In4Rh2La3 (space group P-6, #174) by r2SCAN → unscreened plasma energy of free electrons 2.78 eV, least unscreened plasma energy over polarisations 2.16 eV, lowest plasmon 12.22 eV, sunlight absorbed by an opaque piece 45 %, daylight through a 10 nm film 22 %, width of hyperbolic range 0.00 eV
NaCl-type LaO by r2SCAN → unscreened plasma energy of free electrons 6.67 eV, lowest plasmon 2.87 eV, interband onset 1.27 eV, width of clear window above plasmon 0.00 eV, plasmonic quality −ε1/ε2 at 633 nm 2.2, sunlight absorbed by an opaque piece 25 %
In2PtMg6 (space group P-62m, #189) by r2SCAN → unscreened plasma energy of free electrons 5.47 eV, least unscreened plasma energy over polarisations 5.36 eV, lowest plasmon 11.19 eV, plasmonic quality −ε1/ε2 at 633 nm 0.90, sunlight absorbed by an opaque piece 24 %, daylight through a 10 nm film 18 %
Pt3Rh2Nb3 (space group Pmmm, #47) by r2SCAN → unscreened plasma energy of free electrons 4.43 eV, least unscreened plasma energy over polarisations 3.88 eV, lowest plasmon 12.44 eV, plasmonic quality −ε1/ε2 at 633 nm 0.06, sunlight absorbed by an opaque piece 36 %, daylight through a 10 nm film 11 %
Sn3CuZr5 (space group P63/mcm, #193) by r2SCAN → unscreened plasma energy of free electrons 2.66 eV, least unscreened plasma energy over polarisations 1.92 eV, lowest plasmon 16.46 eV, sunlight absorbed by an opaque piece 49 %, daylight through a 10 nm film 26 %, width of hyperbolic range 0.00 eV
Ga12CuY3 (space group P4/mmm, #123) by r2SCAN → unscreened plasma energy of free electrons 5.35 eV, least unscreened plasma energy over polarisations 3.86 eV, lowest plasmon 14.18 eV, plasmonic quality −ε1/ε2 at 633 nm 0.49, sunlight absorbed by an opaque piece 27 %, daylight through a 10 nm film 12 %
CuTeSe2 (space group Cm, #8) by r²SCAN+rVV10 → unscreened plasma energy of free electrons 2.90 eV, least unscreened plasma energy over polarisations 0.92 eV, lowest plasmon 18.32 eV, sunlight absorbed by an opaque piece 52 %, daylight through a 10 nm film 30 %, width of hyperbolic range 1.19 eV
Zn9Pd2La (space group I41/amd, #141) by r2SCAN → unscreened plasma energy of free electrons 3.23 eV, least unscreened plasma energy over polarisations 3.02 eV, lowest plasmon 12.36 eV, plasmonic quality −ε1/ε2 at 633 nm 0.52, sunlight absorbed by an opaque piece 32 %, daylight through a 10 nm film 23 %
Co3TaB2 (space group P6/mmm, #191) by r2SCAN → unscreened plasma energy of free electrons 5.13 eV, least unscreened plasma energy over polarisations 3.03 eV, lowest plasmon 16.90 eV, plasmonic quality −ε1/ε2 at 633 nm 0.19, sunlight absorbed by an opaque piece 38 %, daylight through a 10 nm film 23 %
ZrYLa2P4 (space group P2/m, #10) by r2SCAN → unscreened plasma energy of free electrons 3.68 eV, least unscreened plasma energy over polarisations 3.60 eV, lowest plasmon 0.98 eV, width of clear window above plasmon 0.14 eV, sunlight absorbed by an opaque piece 62 %, daylight through a 10 nm film 37 %
SnSc2Ag3Se6 (space group C2/m, #12) by r2SCAN → unscreened plasma energy of free electrons 1.83 eV, least unscreened plasma energy over polarisations 1.13 eV, lowest plasmon 0.51 eV, interband onset 0.58 eV, width of clear window above plasmon 0.07 eV, sunlight absorbed by an opaque piece 67 %
Cu2PtPd (space group P4/mmm, #123) by r2SCAN → unscreened plasma energy of free electrons 5.99 eV, least unscreened plasma energy over polarisations 5.60 eV, plasmonic quality −ε1/ε2 at 633 nm 0.36, sunlight absorbed by an opaque piece 34 %, daylight through a 10 nm film 24 %, width of hyperbolic range 0.00 eV
GaPtCoTi (space group F-43m, #216) by r2SCAN → unscreened plasma energy of free electrons 1.76 eV, lowest plasmon 15.03 eV, interband onset 0.84 eV, sunlight absorbed by an opaque piece 50 %, daylight through a 10 nm film 16 %, mean interband ε2 from 800 to 2500 nm 12
AlZn2Sc (space group Amm2, #38) by r2SCAN → unscreened plasma energy of free electrons 4.78 eV, least unscreened plasma energy over polarisations 4.65 eV, lowest plasmon 14.22 eV, plasmonic quality −ε1/ε2 at 633 nm 0.26, sunlight absorbed by an opaque piece 37 %, daylight through a 10 nm film 22 %
Mg2ZrPt9 (space group P4/mmm) by r2SCAN → unscreened plasma energy of free electrons 4.78 eV, least unscreened plasma energy over polarisations 3.96 eV, lowest plasmon 21.21 eV, sunlight absorbed by an opaque piece 38 %, daylight through a 10 nm film 11 %, width of hyperbolic range 0.00 eV
ZrSb (space group P63/mmc, #194) by r²SCAN+rVV10 → unscreened plasma energy of free electrons 2.54 eV, least unscreened plasma energy over polarisations 2.09 eV, lowest plasmon 16.66 eV, sunlight absorbed by an opaque piece 48 %, daylight through a 10 nm film 33 %, width of hyperbolic range 0.00 eV
Sn2Pd2Sr (space group C2/m, #12) by r2SCAN → unscreened plasma energy of free electrons 4.72 eV, least unscreened plasma energy over polarisations 4.34 eV, lowest plasmon 12.07 eV, plasmonic quality −ε1/ε2 at 633 nm 0.36, sunlight absorbed by an opaque piece 41 %, daylight through a 10 nm film 37 %
CuHf5Sb3 (space group P63/mcm, #193) by r2SCAN → unscreened plasma energy of free electrons 3.11 eV, least unscreened plasma energy over polarisations 2.44 eV, lowest plasmon 18.49 eV, sunlight absorbed by an opaque piece 45 %, daylight through a 10 nm film 22 %, width of hyperbolic range 0.00 eV
Ga2ZnAg4 (space group Immm, #71) by r2SCAN → unscreened plasma energy of free electrons 7.04 eV, least unscreened plasma energy over polarisations 6.84 eV, lowest plasmon 10.23 eV, plasmonic quality −ε1/ε2 at 633 nm 1.3, sunlight absorbed by an opaque piece 21 %, daylight through a 10 nm film 23 %
AlIn2Zr6 (space group P-62m, #189) by r2SCAN → unscreened plasma energy of free electrons 3.57 eV, least unscreened plasma energy over polarisations 1.68 eV, lowest plasmon 15.10 eV, plasmonic quality −ε1/ε2 at 633 nm 0.19, sunlight absorbed by an opaque piece 45 %, daylight through a 10 nm film 35 %
Y8CAs3S3 (space group R-3m, #166) by r2SCAN → unscreened plasma energy of free electrons 3.16 eV, least unscreened plasma energy over polarisations 2.96 eV, lowest plasmon 16.53 eV, sunlight absorbed by an opaque piece 62 %, daylight through a 10 nm film 61 %, width of hyperbolic range 0.00 eV
TiV5Pd2 (space group P-4m2) by r2SCAN → unscreened plasma energy of free electrons 2.45 eV, least unscreened plasma energy over polarisations 2.15 eV, lowest plasmon 10.51 eV, plasmonic quality −ε1/ε2 at 633 nm 0.31, sunlight absorbed by an opaque piece 34 %, daylight through a 10 nm film 15 %
Mg3Ni2In (space group Fd-3m) by r2SCAN → unscreened plasma energy of free electrons 4.12 eV, lowest plasmon 12.43 eV, plasmonic quality −ε1/ε2 at 633 nm 0.53, sunlight absorbed by an opaque piece 33 %, daylight through a 10 nm film 22 %, mean interband ε2 from 800 to 2500 nm 33
Ca3Ga11 (space group Immm) by r2SCAN → unscreened plasma energy of free electrons 5.26 eV, least unscreened plasma energy over polarisations 4.37 eV, lowest plasmon 13.41 eV, plasmonic quality −ε1/ε2 at 633 nm 0.20, sunlight absorbed by an opaque piece 31 %, daylight through a 10 nm film 15 %